Simulation summary

[LAK ΔSCF on r2SCAN geometries] amorphous 3:1:1 indium-gallium-zinc oxide, In atom (with a share of the trapped electrons; neighbours O at 2.08, 2.26 and 2.45 Å; H at 2.03 Å; nearest metal Ga at 2.71 Å; 1.5 Å from the defect) at an O vacancy with one H 2.7 Å away (charge -1; as H on metal; the missing O was bonded to 2 In and 1 Ga; the metals nearest to the vacant site are In at 1.5 Å, Ga at 1.7 Å, In at 2.9 Å, Zn at 3.2 Å and In at 3.3 Å) (remark: not checked against measurements; a learned potential made the glass; metals trap two of the electrons, and in HSE06 such forms are almost never as stable as charge +1; includes a lasting rearrangement of the glass; without the cell's charged background, about 0.2 eV higher per unit of positive charge): core-level In 3d binding-energy shift (relative to its element's mean in the defect-free film) = -0.10 eV
[PBEsol ΔSCF on r2SCAN geometries] ZB InP, In-site Ru, charge +1, atom: In with 4 P at 2.55 to 2.63 Å, 4.1 Å from the defect (remark: such values missed their lab check, which had only other elements; one k-point can split like atoms by about 0.3 eV): core-level In 3d binding-energy shift (relative to the perfect crystal) = 0.14 eV
[LAK ΔSCF on r2SCAN geometries] amorphous In2O3, In atom (with a share of the trapped electrons; neighbours O at 2.16, 2.18, 2.21, 2.32 and 2.43 Å; nearest metal In at 2.83 Å; 2.75 Å from the defect) at interstitial H (charge -1; as a hydroxyl; nearest metals In at 2.5 Å, In at 2.6 Å, In at 2.8 Å, In at 2.8 Å and In at 3.0 Å) (remark: not checked against measurements; a learned potential made the glass; it may ionize in a larger cell; metals trap two of the electrons, and in HSE06 such forms are almost never as stable as charge +1; includes a lasting rearrangement of the glass; without the cell's charged background, about 0.2 eV higher per unit of positive charge): core-level In 3d binding-energy shift (relative to its element's mean in the defect-free film) = -0.13 eV
[r2SCAN ΔSCF on HSE06 geometries] amorphous In₃GaZn₂O₈ capped with amorphous HfO₂, In atom (bonded to 5 O at 2.11 to 2.25 Å; 2.4 Å from the defect's centre; 0.1 Å into the amorphous In3GaZn2O8 from the interface) at an O vacancy (charge +2; 0.7 Å into the amorphous In3GaZn2O8 from the interface) in a stack (remark: atoms' shifts narrowly missed their lab check; one small model of the interface; not converged with the cell's size): core-level In 3d binding-energy shift (relative to the mean line inside the amorphous In3GaZn2O8 without the defect) = 1.05 eV
[r2SCAN ΔSCF] amorphous 10:1:1 indium-gallium-zinc oxide, nearest metal to an H on metal at an O vacancy holding one H (charge -1; with two electrons trapped on metals) (remark: not checked against measurements; a learned potential made the glass; without the cell's charged background, about 0.2 eV higher per unit of positive charge; most sites may ionize in a larger cell; some sites aren't minima in HSE06; some sites include a lasting rearrangement of the glass; most sites are probably less stable than at charge +1): core-level In 3d binding-energy shift (relative to its element's mean in the defect-free film, mean over 17 sites where that is In) = 0.02 eV, core-level In 3d binding-energy shift (relative to its element's mean in the defect-free film, lowest of 17 sites where that is In) = -0.38 eV, core-level In 3d binding-energy shift (relative to its element's mean in the defect-free film, highest of 17 sites where that is In) = 0.41 eV, core-level In 3d binding-energy shift (relative to its element's mean in the defect-free film, mean over the 11 sites where it's bonded to 4 O and 1 H) = 0.09 eV, core-level In 3d binding-energy shift (relative to its element's mean in the defect-free film, mean over the 6 sites where it's bonded to 5 O and 1 H) = -0.09 eV
[r2SCAN ΔSCF] In-Ga-O in the amorphous phase (In:Ga at. ratio 1:1), In atom (with a share of the trapped electrons; neighbours O at 2.20, 2.27, 2.37 and 2.40 Å; nearest metal Ga at 3.19 Å; 1.95 Å from the defect) at an O vacancy (charge 0; the missing O was bonded to 2 In and 2 Ga; nearest metals In at 2.0 Å, Ga at 2.0 Å, Ga at 2.4 Å, In at 2.9 Å and In at 3.4 Å) (remark: not checked against measurements; a learned potential made the glass): core-level In 3d binding-energy shift (relative to its element's mean in the defect-free film) = -0.54 eV
[HSE06 ΔSCF on r2SCAN geometries] In-Ga-O in the amorphous phase (In:Ga at. ratio 3:1), In atom (with a share of the trapped electrons; neighbours O at 2.12, 2.18, 2.19, 2.22 and 2.29 Å; nearest metal In at 3.07 Å; 2.4 Å from the defect) at an O vacancy (charge 0; the missing O was bonded to 4 In; nearest metals In at 1.7 Å, In at 2.2 Å, In at 2.4 Å, In at 2.8 Å and In at 3.3 Å) (remark: not checked against measurements; a learned potential made the glass; it may ionize in a larger cell): core-level In 3d binding-energy shift (relative to its element's mean in the defect-free film) = -0.39 eV
[r2SCAN ΔSCF] In-Zn-O in the amorphous phase (In:Zn at. ratio 1:3), In atom (with a share of the trapped electrons; neighbours O at 2.14, 2.19 and 2.22 Å; nearest metal In at 2.86 Å; 1.79 Å from the defect) at an O vacancy (charge 0; the missing O was bonded to 3 In and 1 Zn; nearest metals In at 1.8 Å, In at 2.0 Å, Zn at 2.5 Å, In at 2.7 Å and In at 3.5 Å) (remark: not checked against measurements; a learned potential made the glass; it may ionize in a larger cell): core-level In 3d binding-energy shift (relative to its element's mean in the defect-free film) = -0.49 eV
[r2SCAN ΔSCF] amorphous In-Ga-Zn oxide (In:Ga:Zn = 2:1:1), In atom (with a share of the trapped electrons; neighbours O at 2.09, 2.10, 2.21, 2.32 and 2.49 Å; nearest metal In at 2.89 Å; 4.07 Å from the defect) at interstitial H (charge -1; as a hydroxyl; nearest metals Zn at 2.6 Å, In at 2.7 Å, In at 3.0 Å, In at 3.1 Å and In at 3.1 Å) (remark: not checked against measurements; a learned potential made the glass; metals trap two of the electrons, and in HSE06 such forms are almost never as stable as charge +1; includes a lasting rearrangement of the glass; without the cell's charged background, about 0.2 eV higher per unit of positive charge): core-level In 3d binding-energy shift (relative to its element's mean in the defect-free film) = -0.48 eV
[r2SCAN ΔSCF] In-Zn-O in the amorphous phase (In:Zn at. ratio 2:1), In atom (neighbours O at 2.09, 2.16, 2.19, 2.23 and 2.32 Å; H at 1.87 Å; nearest metal In at 3.00 Å; 1.87 Å from the defect) at interstitial H (charge -1; as H on metal; nearest metals In at 1.9 Å, In at 1.9 Å, In at 2.5 Å, In at 3.1 Å and In at 3.4 Å) (remark: not checked against measurements; a learned potential made the glass; the structure isn't a minimum in HSE06; usually not the lowest form at this charge; includes a lasting rearrangement of the glass; without the cell's charged background, about 0.2 eV higher per unit of positive charge): core-level In 3d binding-energy shift (relative to its element's mean in the defect-free film) = 0.01 eV
[HSE06 ΔSCF] a-SiO₂/a-InGaZnO₄ stack (model 2), In atom (bonded to 4 O at 2.05 to 2.14 Å and 1 Cl at 2.55 Å; bonded to the added Cl; 1.4 Å into the amorphous InGaZnO4 from the interface) at an O vacancy with added Cl (charge +1; 0.4 Å into the amorphous SiO2 from the interface) in a stack (remark: atoms' shifts narrowly missed their lab check; one small model of the interface; includes a wider rearrangement of the stack): core-level In 3d binding-energy shift (relative to the mean line inside the amorphous InGaZnO4 without the defect) = 0.83 eV
[HSE06 ΔSCF on r2SCAN geometries] amorphous 2:3:1 indium-gallium-zinc oxide, random atom, no defects introduced (remark: not checked against measurements; a learned potential made the glass): core-level In 3d binding-energy shift (relative to its element's mean in the defect-free film, mean over 16 sites) = -0.09 eV, core-level In 3d binding-energy shift (relative to its element's mean in the defect-free film, lowest of 16 sites) = -0.65 eV, core-level In 3d binding-energy shift (relative to its element's mean in the defect-free film, highest of 16 sites) = 0.30 eV, scatter (1σ) of the core-level In 3d binding-energy shift (over 16 sites) = 0.25 eV, core-level In 3d binding-energy shift (relative to its element's mean in the defect-free film, mean over the 4 sites where it's bonded to 5 O) = -0.16 eV, core-level In 3d binding-energy shift (relative to its element's mean in the defect-free film, mean over the 12 sites where it's bonded to 6 O) = -0.07 eV